{"formula": "BaPbBiTaO₆", "sg": "Cm", "xc": "GGA-PBEsol", "softest optical mode frequency at q = 0 (negative if unstable) [cm-1]": 34.68, "mean electronic dielectric constant ε∞": 6.388, "orientationally averaged refractive index in the long-wavelength limit": 2.527}
{"formula": "ordered Hg₀.₇₅Cd₀.₂₅Se₀.₅Te₀.₅", "sg": "R3m", "xc": "r²SCAN", "softest optical mode frequency at q = 0 (negative if unstable) [cm-1]": 16.21}
{"formula": "CaAg₂P", "sg": "Cm", "xc": "PET-OMat-S (machine-learned potential)", "softest optical mode frequency at q = 0 (negative if unstable) [cm-1]": 50.88}
{"formula": "MgZn₂Ge₃", "sg": "Cmmm", "xc": "PET-OMat-S (machine-learned potential)", "remark": "doubtful: it relaxed to a cell whose proportions differ from the given one's by over 8%", "softest optical mode frequency at q = 0 (negative if unstable) [cm-1]": 10.22}
{"formula": "ordered In₀.₂₅Ga₀.₇₅P₀.₅As₀.₅", "sg": "P3m1", "case": "at a pressure of 1 GPa", "xc": "GGA-PBEsol", "softest optical mode frequency at q = 0 (negative if unstable) [cm-1]": 45.76}
{"formula": "Ca₃Ag₂Ga", "sg": "P4/mmm", "xc": "HSE06", "softest optical mode frequency at q = 0 (negative if unstable) [cm-1]": 61.45}
{"formula": "RbKS", "sg": "P4₂/mmc", "xc": "r²SCAN", "softest optical mode frequency at q = 0 (negative if unstable) [cm-1]": 63.00, "κl,avg (300 K) [W/(m·K)]": 1.696, "in-plane (⊥ c) lattice thermal conductivity at room temperature [W/(m·K)]": 1.803, "lattice thermal conductivity parallel to c (300 K) [W/(m·K)]": 1.484, "directionally averaged lattice thermal conductivity at room temperature without isotope scattering [W/(m·K)]": 1.701}
{"formula": "AgCu2I4", "sg": "P-42m", "case": "+2.4% biaxial strain in the (001) plane, other dimensions held", "xc": "r²SCAN", "softest optical mode frequency at q = 0 (negative if unstable) [cm-1]": 43.06}